DFT results

DFT (LDA) gives polar o-ZrO2 co-doped on the cation sublattice with Y (12.5%) and Mo (6.25%) (unstressed, disorder represented by a single Zr26Y4Mo2O64 quasirandom cell) (remark: not checked against measurements) a mean high-frequency relative permittivity of 5.60.
DFT-HSE06 predicts that thallium at a substitutional site in Si-I (ground-state configuration in each charge state) has a diagonal component of the isotropic elastic dipole tensor, P11 = P22 = P33 (charge state -1, EF at VBM, positive for lattice expansion) of 7.4 eV.